Simulation summary

r²SCAN+rVV10 with HSE06 band edges gives Sb on Ge's site in CuInGeSe4 (space group I-4) (in the growth that favours it most) an E_form at the VBM (q = +1) of 0.19 eV, an E_form at the VBM (q = 0) of 1.00 eV and an E_form at the VBM (q = -1) of 1.90 eV.

r²SCAN+rVV10 with HSE06 band edges gives a Hᵢ center in NaSmSe₂ (space group #166) (under the most favorable growth conditions for the defect) an E_form at the VBM (q = +1) of 0.58 eV and an E_form at the VBM (q = -1) of 3.41 eV.